Task: estimate the ωB97X-D3(BJ) result for the transition state of the gas-phase reaction HfCp2Cl2 + Si(NH2)4 → Hf(NH2)CpCl2 + Si(NH2)3(cyclo[CHCHCHCHCH]) (singlet path; second reactant: a molecular model of an amino group; surface modeled: silicon nitride) (remark: another of the model's groups binds in the highest saddle, which may lie too low).
Answer: length of the breaking Hf–C bond 2.69 Å, Hf-C Mayer bond order (breaking bond) 0.34, length of the breaking Si–N bond 1.79 Å, Si-N Mayer bond order (breaking bond) 0.96, bond-forming Hf···N distance 2.32 Å and forming-bond Hf-N Mayer BO 0.56